First-principles data

According to PBE, a neutral Mg vacancy (VMg) in wurtzite magnesium oxide [P6_3mc, hexagonal] (36-atom supercell, Mg-rich conditions) has a ΔEf of 8.52 eV.
At the PBE+D3(BJ) level, a two-dimensional crystal of BiSbSe3 shows a calculated Eg of 0.64 eV.
At the PBE level, a neutral Se vacancy (VSe) in sulvanite-type copper tantalum selenide (32-atom cell, μi = μi(pure element)) shows a ΔEf of 3.65 eV.
At the vdW-DF-cx level, a two-dimensional crystal of MnCrAl2O4Cl4 [Fmm2, orthorhombic] (2-layer slab) (remark: doubtful: the gap is so narrow that the bands may be crossed or inverted) shows a calculated Eg of 0.06 eV.
At the HSEsol level, a ScAlN2(110) slab [P4/mmm, tetragonal] (8.6 Å thick layer) shows an ionization potential (IP) of 4.31 eV.
According to r2SCAN, a neutral Al vacancy (VAl) (site 1 of 4) in Al4HfZrC5 [R3m, rhombohedral] (33-atom cell, μi = μi(pure element)) has a ΔEf of 6.70 eV.
According to PBE, Fe2Co6PdPtNi6 [I-42m, tetragonal] has an average DOS within approximately ±0.4 eV of the Fermi level of 1.124 states/eV per atom, a spin polarization near EF of -53.09 % and a maximum spin magnetic moment on a single atom of 2.613 μ_B.
According to PBE, CsRbSnI6 [F-43m, cubic] (remark: doubtful) has a polycrystalline shear modulus in the Voigt-Reuss-Hill approximation of 3.30 GPa, a VRH-averaged elastic modulus E of 8.82 GPa and a Voigt-Reuss-Hill Poisson ratio ν_VRH of 0.336.
According to PBE+D3(BJ), a neutral Ti-on-Li antisite defect (TiLi) in LiTi3S6 [P-3m1, trigonal] (calculated in a cell of 40 atoms) has an average DOS within approximately ±0.4 eV of the Fermi level of 0.466 states/eV per atom.
According to PBE, a PdPtTe2(11-20) slab [P-3m1, trigonal] (8.4 Å thick layer) has an average DOS within approximately ±0.2 eV of the Fermi level of 0.475 states/eV per atom.
According to LDA, Ge3Si3N8 [C2] has a mean nearest-neighbour (NN) distance of silicon for a coordination number of 4 of 1.738 Å.
At the PBE level, a neutral Te vacancy (VTe) (next to 3 Sb) in a sheet of SnScSbTe4 (calculated in a cell of 28 atoms) (remark: doubtful) shows a workfunction of 4.15 eV.